DFT results

hydroxylated α-Al2O3 (0001) with a bridging OH density of 15.3 nm⁻², reaction O-H* + (O)2Ta(NMe2)3* → (O)3Ta(NMe2)2* + HNMe2 (later ligand exchange; following O-H* + Ta(NMe2)5 → O-Ta(NMe2)4* + HNMe2 and then O-H* + O-Ta(NMe2)4* → (O)2Ta(NMe2)3* + HNMe2; the grafted Ta is bonded to two O and one OH of the surface), cell area 1.37 nm²; r2SCAN+rVV10; TS bond length of the new H-N bond: 1.20 Å; TS bond length of the scissile O-H bond: 1.29 Å; TS bond length of the scissile Ta-N bond: 2.25 Å
β-Si3N4(0001) (NH2: 6.0/nm², NH: 6.0/nm²), reaction N-H* + As(NMe2)3 → N-As(NMe2)2* + HNMe2 (first ligand exchange), cell area 1.50 nm²; r2SCAN+rVV10; TS bond length of the new H-N bond: 1.12 Å; TS bond length of the new As-N bond: 2.44 Å; TS bond length of the scissile N-H bond: 1.56 Å; TS bond length of the scissile As-N bond: 2.07 Å
TiN(111), with a full layer of NH in the places of the next N, reaction N-H* + SiH(NMe2)3 → N-SiH(NMe2)2* + HNMe2 (first ligand exchange), 0.93 nm² supercell; r2SCAN+rVV10; transition-state interatomic distance of the H–N bond made in the reaction: 1.05 Å; transition-state interatomic distance of the Si–N bond made in the reaction: 2.48 Å; TS bond length of the N–H bond that is cleaved: 2.12 Å; TS bond length of the Si–N bond that is cleaved: 1.90 Å; lower bound on ν_imag at the transition state: 65 cm⁻¹
hydroxylated monoclinic ZrO2(-111) surface bearing 4.5 bridging OH per nm², reaction O-Ti(NMe2)3* + H2O → O-Ti(NMe2)2(OH)* + HNMe2 (co-reactant's ligand exchange; following O-H* + Ti(NMe2)4 → O-Ti(NMe2)3* + HNMe2; the grafted Ti is bonded to two O of the surface), cell area 1.33 nm²; r2SCAN+rVV10; TS bond length of the new H-N bond: 1.34 Å; TS bond length of the new Ti-O bond: 2.49 Å; TS bond length of the scissile O-H bond: 1.18 Å; TS bond length of the scissile Ti-N bond: 2.13 Å; lower bound on the magnitude of the TS imaginary frequency: 897 cm⁻¹